{"compound": "Si2CN4", "space_group": "#41", "system": "(100) surface, 13.8 Å film", "method": "DFT (PBEsol)", "mean nearest-neighbour distance [Å]": 1.486, "separation of the film's two opposite outermost atomic planes [Å]": 12.25, "min. internuclear distance [Å]": 1.199}
{"compound": "InGa2P2As", "space_group": "#119", "system": "Te substitutional on As (Te_As), 1 in 5", "method": "DFT (PBE)", "ΔE_sub [eV]": 0.9}
{"compound": "GaAl6N7", "space_group": "#160", "method": "SevenNet-0 (machine-learned potential)", "E_f [eV/atom]": -1.3}
{"compound": "SnSi5Ge6", "space_group": "#156", "system": "In substitutional on Sn (In_Sn), 1 in 4", "method": "DFT (r2SCAN)", "remark": "doubtful: the moment doesn't fit the electron count, so bands are partly filled on this k-mesh", "M_tot per cell [μ_B]": 0.556, "largest local magnetic moment (spin contribution) [μ_B]": 0.046}
{"compound": "ordered Hf0.5Zr0.5O2", "space_group": "#88", "system": "N substitutional on O (N_O), 12.5% N", "method": "DFT (PBEsol)", "calculated energy gap between occupied and unoccupied states [eV]": 0.390}
{"compound": "SnSi2N4", "space_group": "#11", "system": "(010) surface, 4.6 Å film", "method": "DFT (PBEsol)", "IP [eV]": 5.8}
{"compound": "3R-WS2", "space_group": "R3m", "method": "vdW-DF-cx", "E_f [eV/atom]": -1.0, "experimental value": "WS2 (hexagonal, P63/mmc): formation enthalpy = -259.4 kJ/mol, or -0.8962 eV/atom (298 K)"}
{"compound": "InGa2N3", "space_group": "P3m1", "system": "Zn substituting for Ga (site 3 of 4), 1 in 12", "method": "PET-OMat-S (machine-learned potential)", "ΔE_sub [eV]": 1.8}